| compound | case | functional | remark | result |
|---|---|---|---|---|
| reaction Ti(CH3)2Cp2* → Ti(cyclo[CCHCHCHCH])(CH3)2(Cp)* + H* on Si-terminated C49-TiSi2(021) (axes a < c < b) | - | optB88-vdW//rev-vdW-DF2 | the same calculation in rev-vdW-DF2 missed its lab check; the barrier may be far too high, as the path may not begin at the reactant's lowest pose | reaction barrier measured from the adsorbed reactant 1.52 eV; transition-state energy relative to the gas-phase reactant 0.21 eV |
| gaseous Rh(C2H4)2(acac) | acac: acetylacetonate | ωB97M-V//PBE0-D3(BJ) | - | ground-state spin degeneracy, 2S+1 1 |